DFT results

Calculations on ZrAlSi (Cmcm) with r²SCAN yield a D(EF) of 0.46 per eV per atom.

With r²SCAN, we obtain for W2Rh5Ir (Amm2) (remark: metallic, and in good metals electrons carry most of the heat) a ratio of bulk modulus to shear modulus of 2.07, a longitudinal sound velocity of 5.81 km s⁻¹, a shear sound velocity of 3.15 km s⁻¹, an average sound velocity of 3.52 km s⁻¹, a θD of 433 K and a minimum lattice thermal conductivity of 1.2 W/(m K).

Calculations on Zr5Si2Sb (I4/mcm) with r²SCAN yield an imaginary part of the dielectric constant due to interband transitions at 3 eV of 12 and an imaginary part of the dielectric constant due to interband transitions at 5 eV of 10.

With r²SCAN, we obtain for NbP2O7 (P21) a magnetization M of 0.1 μB/atom.